Computed values

We ran r²SCAN+rVV10 on rescaled PBEsol geometries on cleavage along a (110) plane doped with Ni at Fe sites in Fe [Im-3m] (1 Ni per 4 primitive in-plane unit cells (planar density 4.55 × 10¹⁴ cm⁻²), electrically neutral cell, fracture plane between layers initially 1.97 Å apart) (remark: the same calculation in PBEsol missed its lab check) and found that its change in relaxed work of separation per Ni atom (bulk-to-surface segregation energy, negative if embrittling) is -0.25 eV and its relative shift of the relaxed separation work from the pure-crystal value is -3.0 %.